## AlPdNiIn [F-43m, cubic]
hybrid DFT (HSE06) results
formation energy: -0.6 eV/atom

## Mg3Y2Hf [P4/mmm, tetragonal]
hybrid DFT (HSE06) results
remark: doubtful: it includes the strain energy of another functional's geometry
formation energy: 0.0 eV/atom

## alpha-HgS
vdW-DF-C09 results
formation energy: -0.4 eV/atom
measured: formation enthalpy -58.2 kJ/mol (α (cinnabar), 298 K)

## In3Al2Bi2 [C2/m, monoclinic]
DFT-LDA results
formation energy: 0.1 eV/atom

## TaMn4Os [F-43m, cubic]
PET-OMat-S (machine-learned potential) results
formation energy: -0.2 eV/atom

## InGe2Te3 [P-3m1, trigonal]
DFT (PBEsol) results
formation energy: -0.1 eV/atom

## HfIr [P4/mmm]
RPA@r2SCAN results
formation energy: -0.9 eV/atom
measured: HfIr (phase not stated): formation enthalpy -196.1 kJ/mol, or -1.016 eV/atom (crystal structure not reported)

## Ba2SrTiSn2O9 [P-3m1, trigonal]
DFT (r2SCAN) results
formation energy: -2.8 eV/atom

## Ir2RhAl3 [Cmmm, orthorhombic]
hybrid DFT (HSE06) results
formation energy: -1.2 eV/atom

## BaAl2Sn3 [P6/mmm, hexagonal]
SevenNet-0 (machine-learned potential) results
formation energy: -0.2 eV/atom

## Ga2Al2In3P7 [Imm2, orthorhombic]
DFT (r2SCAN) results
formation energy: -0.5 eV/atom

## Mg5ZnTe3Se3 [R3, rhombohedral]
PET-OMat-S+D3(BJ) (machine-learned potential) results
formation energy: -0.9 eV/atom

## ScRh2Ni [P4/mmm, tetragonal]
r2SCAN+rVV10 results
formation energy: -0.6 eV/atom

## ThSF2 [Pmmn, orthorhombic]
vdW-DF-cx results
remark: doubtful: it includes the strain energy of another functional's geometry
formation energy: -3.5 eV/atom

## LaNi4Zn [Cmmm]
DFT-LDA results
formation energy: -0.4 eV/atom

## Cr8MgGa [P-1, triclinic]
SCAN results
remark: doubtful: it includes the strain energy of another functional's geometry
formation energy: 0.1 eV/atom

## MnZn3O4 [P-43m]
DFT (r2SCAN) results
formation energy: -1.7 eV/atom

## Ba4CaSc3Sb4 [I-42m, tetragonal]
PET-OMat-S (machine-learned potential) results
formation energy: -0.8 eV/atom

## WAlO4 [C2/m, monoclinic]
DFT (PBEsol) results
formation energy: -2.6 eV/atom

## ordered Ta1.5Nb0.5Rh2In [Amm2, orthorhombic]
DFT (r2SCAN) results
formation energy: -0.5 eV/atom

## Ba4PI2Br3 [Cm, monoclinic]
DFT (r2SCAN) results
formation energy: -2.2 eV/atom

## TaSnSi2CGe3 [Cm, monoclinic]
DFT (r2SCAN) results
formation energy: 0.4 eV/atom

## Nb3Hg [Pm-3n, cubic]
SevenNet-0 (machine-learned potential) results
formation energy: 0.1 eV/atom

## YNiCdSi2 [I-4m2]
hybrid DFT (HSE06) results
formation energy: -0.5 eV/atom